First-principles data

BaSrRuSnO6 in I-4; PBE; formation energy from the elements -1.91 eV atom⁻¹
trigonal intermetallic RuCoNi in No. 156; PET-OMat-S (machine-learned potential); formation energy from the elements 0.16 eV atom⁻¹
hexagonal GaB₅N₃Sb₃ in No. 187; rev-vdW-DF2; formation energy from the elements 1.20 eV atom⁻¹
tetragonal intermetallic PdNi₆Al in No. 123; PBEsol; formation energy from the elements -0.18 eV atom⁻¹